Calculated properties

According to r²SCAN+rVV10, the reaction MoO2Cl2 → MoOCl2* + O* at a full inhibitor layer of aniline (bound by aniline → C6H6N* + ½ H2; 3.3 per nm²) on bare Ru(10-10) (0.92 nm² cell) (remark: an unconfirmed saddle; r2SCAN+rVV10's magnetism here may be an artefact; the inhibitors move aside, over an unknown barrier) has an interatomic distance between the reacting molybdenum and oxygen atoms at the transition state of 2.69 Å, an interatomic distance between the reacting molybdenum and ruthenium atoms at the transition state of 2.55 Å and an interatomic distance between the reacting oxygen and ruthenium atoms at the transition state of 2.03 Å.
According to HSE06-D3(BJ)//r²SCAN+rVV10, the reaction F* + Hf(MeCp)2Me(OMe) → Me* + Hf(MeCp)2F(OMe) (Hf(MeCp)2Me(OMe) = methoxo(methyl)bis(methylcyclopentadienyl)hafnium) on a-HfO₂ (F coverage: 6.7 nm⁻²) (1.19 nm² surface unit cell) (remark: not checked against measurements; one patch of a glass that a learned potential made; the slab has a lower form) has an energy of the adsorbed products relative to the separated reactants of -1.35 eV, a reaction energy between isolated reactants and isolated products of 0.13 eV and an E_des of the gaseous product of 1.48 eV.
According to r²SCAN+rVV10, the reaction Ru(tmm)(CO)3 → Ru(tmm)(CO)2* + CO (Ru(tmm)(CO)3 = tricarbonyl(trimethylenemethane)ruthenium) at a full inhibitor layer of (dimethylamino)trimethylsilane (bound by SiMe3(NMe2) + H* → SiC3H9* + C2H7N; 2.5 per nm²), less one molecule per cell, on α-cristobalite SiO₂(101) with 4.9 Q³ silanols per nm² (1.63 nm² surface unit cell) has an interatomic distance between the reacting ruthenium and oxygen atoms at the transition state of 2.61 Å and an interatomic distance between the reacting ruthenium and carbon atoms at the transition state of 2.84 Å.
According to transition-state theory on rev-vdW-DF2//r²SCAN+rVV10, the reaction Hf(NMe2)4 → C8H23HfN4* + H* (by C-H scission; Hf(NMe2)4 = tetrakis(dimethylamido)hafnium) at a full inhibitor layer of (dimethylamino)dimethyl(3,3,3-trifluoropropyl)silane (bound by SiMe2(C2H4CF3)(NMe2) → SiC6H13NF3* + CH3*; 1.3 per nm²) on clean W(110) (1.48 nm² supercell, gas pressure 10 Pa) (remark: not checked against measurements; an unconfirmed saddle; the inhibitors move aside, over an unknown barrier; with estimated vibrations) has an Arrhenius Ea of the reaction from the adsorbed state at 250 °C of 0.42 eV, a decadic logarithm of the rate coefficient in s⁻¹ for reaction out of the adsorbed state at 250 °C of 4.4, a log10 of the back-reaction rate constant in s⁻¹ at 250 °C of 8.0 and a log10 of the fraction of impinging molecules that react at 250 °C of -6.5.
At the transition-state theory on optB88-vdW//r²SCAN+rVV10 level, the reaction [C4H7O]* + HfCl4 → Cl* + [C4H7O]HfCl3* at a full inhibitor layer of butanal (bound by butanal → C4H7O* + ½ H2; 5.6 per nm²), less one molecule per cell, on bare TiN(100) slab (1.78 nm² supercell, gas pressure 10 Pa) (remark: not checked against measurements; from a constrained structure, not a true saddle; the rate leaves out the wait in a deeper state, so may be far too fast; the top may be a constrained point on the way into the layer; the top of the way in, as none of the reaction's own was located; with estimated vibrations) shows an Arrhenius Ea of the reaction from the adsorbed state at 250 °C of 0.15 eV and a log10 of the fraction of impinging molecules that react at 250 °C of -2.2.